Computed values

Q: What does r2SCAN+rVV10 shifted to the HSE06 gap give for C$_{3}$H$_{9}$AlO$_{9}$ in R$\bar{3}$, no. 148?
A: The direct absorption edge (α = 1 μm⁻¹) is 7.16 eV, the calculated offset of the absorption onset above the band gap is 0.10 eV, the direct absorption edge (α = 10 μm⁻¹) is 7.57 eV, the α$_{direct}$ at λ = 589 nm is 0.00 per μm and the photovoltaic efficiency limit of a 0.5 μm film from direct optical transitions is 0.0 %.

Q: What does r2SCAN meta-GGA give for V$_{5}$Ge in Cmmm, no. 65?
A: The incompressibility is 168 GPa.

Task: estimate the r2SCAN+U result for SrCu3Ti4O12 in Im-3.
Answer: first-neighbor distance r(Ti–O) 1.97 Å, first-neighbor distance r(Cu–O) 1.98 Å and first-neighbor distance r(Sr–O) 2.64 Å

Task: estimate the r2SCAN meta-GGA result for Sr2NiIrZn6 in R-3m.
Answer: N(E$_{F}$) including spin-orbit coupling 0.39 per eV per atom

Task: estimate the r2SCAN+U shifted to the HSE06 gap result for NaSr$_{3}$CoO$_{6}$ in R$\bar{3}$c, no. 167.
Answer: ordinary refractive index at 589 nm 2.84 and refractive index at 589 nm for light polarized along c 2.87

Task: estimate the r2SCAN+U result for FePd$_{2}$F$_{8}$ in C2/m, no. 12.
Answer: electric field gradient V$_{zz}$ at Fe -1.79 ×10²¹ V/m² and asymmetry parameter η of the Fe EFG tensor 0.14

Task: estimate the r2SCAN meta-GGA result for FePd12Al3 in P4/mmm.
Answer: Fe 3d partial density of states at the Fermi level per eV per Fe atom 0.47, Pd 4d partial density of states at the Fermi level per eV per Pd atom 0.72 and Al 3p partial density of states at the Fermi level per eV per Al atom 0.13

Q: What does r2SCAN meta-GGA give for CaRu2GeN in Cmcm?
A: The number of electrons in occupied 2p states per N atom is 4.0 and the N 2p-band center vs. E$_{F}$ (occupied states) is -5.57 eV.

Task: estimate the r2SCAN+rVV10 result for C$_{8}$H$_{7}$N$_{9}$O$_{8}$ in P$\bar{1}$, no. 2.
Answer: average Bader charge of C 0.63 e, average Bader charge of H 0.14 e, average Bader charge of O -0.48 e and average Bader charge of N -0.24 e

Q: What does HSE06 hybrid DFT give for C14H16CoO9 in P-1?
A: The calculated minimum direct band gap is 3.69 eV.

Task: estimate the r2SCAN meta-GGA result for RbBeCrS$_{3}$ in Cmcm, no. 63.
Answer: abs(C$_{Q}$) for Be 0.312 MHz, Be NQR frequency ν$_{NQR}$ (highest line) 0.164 MHz, electric field gradient V$_{zz}$ at Cr 3.58 ×10²¹ V/m², asymmetry parameter η of the Cr EFG tensor 0.32, abs(C$_{Q}$) for Cr 13.0 MHz and Cr NQR frequency ν$_{NQR}$ (highest line) 6.60 MHz

Q: What does r2SCAN meta-GGA give for Y$_{5}$IrIn$_{2}$ in Pnma, no. 62?
A: The N(E$_{F}$) including spin-orbit coupling is 0.54 per eV per atom.

Task: estimate the r2SCAN+rVV10 result for Y6GaTe5 in C2/m.
Answer: V/N 28.6 A^3/atom

Q: What does r2SCAN meta-GGA give for La8PtCu2 in C2/m?
A: The average Bader charge of La is 0.72 e, the average Bader charge of Pt is -2.31 e and the average Bader charge of Cu is -1.71 e.

Task: estimate the r2SCAN shifted to the HSE06 gap result for Cu$_{2}$Ga$_{2}$Se$_{3}$S in C2, no. 5.
Answer: zero-frequency electronic refractive index 2.78, clamped-ion dielectric permittivity ε(∞) 7.73, real part of the complex refractive index at 589 nm 3.10, Δn(λ → ∞) 0.034, Δn(589 nm) 0.064 and direct absorption edge (α = 1 μm⁻¹) 1.65 eV

Q: What does r2SCAN meta-GGA give for YHf$_{2}$Ni$_{9}$ in R$\bar{3}$m, no. 166?
A: The plasma frequency is 2.62 eV, the rms Fermi velocity ⟨v_F²⟩^(1/2) is 2.05 ×10⁵ m/s, the λ × ρ$_{0}$ is 17.0 ×10⁻¹⁶ Ω m², the lowest Drude plasma frequency is 2.41 eV, the maximum plasma frequency is 2.72 eV and the ρ × λ (best axis) is 15.8 ×10⁻¹⁶ Ω m².

Task: estimate the r2SCAN meta-GGA result for Ti$_{8}$MnCu$_{3}$ in P4/mmm, no. 123.
Answer: Ti 3d partial density of states at the Fermi level per eV per Ti atom 0.57, Mn 3d partial density of states at the Fermi level per eV per Mn atom 0.64 and Cu 3d partial density of states at the Fermi level per eV per Cu atom 0.066

Task: estimate the r2SCAN+U result for SrFeF$_{5}$ in C2/c, no. 15.
Answer: site-averaged Fe spin moment (incl. induced contributions) 5 μ_B

Task: estimate the r2SCAN meta-GGA result for ScZnGa in P6$_{3}$mc, no. 186.
Answer: plasma frequency 2.45 eV, rms Fermi velocity ⟨v_F²⟩^(1/2) 5.23 ×10⁵ m/s, λ × ρ$_{0}$ 44.1 ×10⁻¹⁶ Ω m², lowest Drude plasma frequency 1.63 eV, maximum plasma frequency 2.77 eV and ρ × λ (best axis) 35.0 ×10⁻¹⁶ Ω m²

Q: What does r2SCAN meta-GGA give for Fe$_{4}$CoSiB$_{2}$ in I4/mcm, no. 140?
A: The Fe 3d partial density of states at the Fermi level per eV per Fe atom is 0.95, the Co 3d partial density of states at the Fermi level per eV per Co atom is 1.20, the Si 3p partial density of states at the Fermi level per eV per Si atom is 0.16 and the B 2p partial density of states at the Fermi level per eV per B atom is 0.21.

Q: What does r2SCAN+rVV10 give for C$_{6}$H$_{11}$N$_{2}$O$_{4}$P in P$\bar{1}$, no. 2?
A: The B/G is 1.88, the longitudinal speed of sound is 3.67 km s⁻¹, the transverse sound velocity is 2.05 km s⁻¹, the Debye velocity is 2.28 km s⁻¹, the T$_{Debye}$ is 328 K and the minimum lattice thermal conductivity is 1.0 W/mK.

Q: What does r2SCAN meta-GGA give for Cu2CdGeSeS3 in Cm?
A: The C$_{11}$ is 127 GPa, the C$_{12}$ is 40.2 GPa, the C$_{13}$ is 60.1 GPa, the C$_{22}$ is 121 GPa, the C$_{23}$ is 62.1 GPa and the C$_{33}$ is 91.4 GPa.

Task: estimate the r2SCAN meta-GGA result for LaNi$_{2}$Ge in P6$_{3}$/mmc, no. 194.
Answer: first-neighbor distance r(Ni–Ge) 2.41 Å and first-neighbor distance r(La–Ni) 2.91 Å

Task: estimate the r2SCAN meta-GGA result for Sc$_{2}$TiPt$_{3}$ in Immm, no. 71.
Answer: Sc 3d partial density of states at the Fermi level per eV per Sc atom 0.49, Ti 3d partial density of states at the Fermi level per eV per Ti atom 0.57 and Pt 5d partial density of states at the Fermi level per eV per Pt atom 0.10

Task: estimate the r2SCAN meta-GGA result for Sr2Au3ZnAl4 in P-4m2.
Answer: 450 nm reflectance 60 %, 550 nm reflectance 64 %, 633 nm reflectance 66 % and 650 nm reflectance 65 %

Q: What does r2SCAN+rVV10 give for C23H16 in P21?
A: The energy above hull (E$_{hull}$) is 148 meV/atom, the cohesive energy per atom is 5.49 eV/atom and the ρ is 1.35 g/cm3.

Q: What does r2SCAN meta-GGA give for MgNbRuGa in F$\bar{4}$3m, no. 216?
A: The number of electrons in occupied 4p states per Ga atom is 2.8 and the occupied Ga 4p band center relative to the valence band maximum is -3.02 eV.

Q: What does r2SCAN meta-GGA give for Zn$_{3}$MnS$_{4}$ in Pmn2$_{1}$, no. 31?
A: The first-neighbor distance r(Zn–S) is 2.32 Å and the first-neighbor distance r(Mn–S) is 2.38 Å.

Task: estimate the HSE06 hybrid DFT result for Na$_{2}$PaU$_{2}$Se$_{6}$ in C2/m, no. 12.
Answer: calculated minimum direct band gap 0.85 eV

Q: What does r2SCAN meta-GGA give for TiNb$_{2}$S$_{4}$ in C2/m, no. 12?
A: The first-neighbor distance r(Nb–S) is 2.45 Å and the first-neighbor distance r(Ti–S) is 2.45 Å.

Task: estimate the r2SCAN meta-GGA result for Sr$_{6}$Mg$_{7}$ in R$\bar{3}$m, no. 166.
Answer: C$_{11}$ 40.6 GPa, C$_{12}$ 13.5 GPa, C$_{13}$ 11.8 GPa, C$_{33}$ 39.3 GPa, C$_{44}$ 8.5 GPa and C$_{14}$ 1.1 GPa

Task: estimate the r2SCAN with spin–orbit coupling result for NaGaSiS$_{4}$ in Cmcm, no. 63.
Answer: valence-band spin-splitting energy 0.00 meV, valence-band spin-splitting constant 0.00 eV Å, conduction band spin-splitting energy 0.00 meV and linear spin-splitting coefficient of the conduction band 0.00 eV Å